Computed values

| Crystal | Case | Theory | Remark | Result |
|---|---|---|---|---|
| free-standing (-101) slab of monoclinic (P21/c) ZrO2 with 8 cation layers | +3% in-plane biaxial strain, unpassivated | r2SCAN+rVV10 | not checked against measurements | average metal–oxygen bond distance for surface O bonded to 2 cations 2.02 Å; average Bader charge on surface O atoms bonded to 2 cations -1.31 e; average metal–oxygen bond distance for surface O bonded to 3 cations 2.13 Å; average Bader charge on surface O atoms bonded to 3 cations -1.31 e |
| slab model of the orthorhombic Pbcn HfO2 (001) surface (free-standing, 6 cation layers) | H2O adsorbed on both surfaces at 1 per 28 Å² each, indexed to lattice parameters 4.9, 5.7 and 5.2 Å | r2SCAN+rVV10 | not checked against measurements | average metal–oxygen bond distance for surface O bonded to 2 cations 1.96 Å; average Bader charge on surface O atoms bonded to 2 cations -1.26 e; average metal–oxygen bond distance for surface O bonded to 3 cations 2.11 Å; average Bader charge on surface O atoms bonded to 3 cations -1.35 e; average bond length of surface OH bonded to 1 metal atom 2.03 Å; average Bader charge of surface OH bonded to 1 cation -0.68 e |